Compound & Case & Theory & Remark & Isotropic ¹⁷O hyperfine coupling [MHz] & Principal ¹⁷O hyperfine value (smallest in size) [MHz] & Principal ¹⁷O hyperfine value (middle in size) [MHz] & Principal ¹⁷O hyperfine value (largest in size) [MHz] \\
\hline
amorphous InGaZnO_x (In/Ga/Zn molar ratio 5/1/6) & O atom (neighbours Zn at 1.96 Å (which has 4 O), In at 2.11 Å (6 O), Zn at 2.13 Å (5 O), In at 2.14 Å (4 O); 3.0 Å from the defect) at an O vacancy (charge +1; the missing O was bonded to 3 In and 1 Zn; nearest metals Zn at 1.8 Å, In at 2.3 Å, In at 2.5 Å, In at 2.8 Å and In at 2.9 Å) & LAK on r2SCAN geometries & not checked against measurements; a learned potential made the glass; it may ionize in a larger cell; this form is never the stable one in HSE06 & -62.4 & -49.0 & -49.1 & -89.2 \\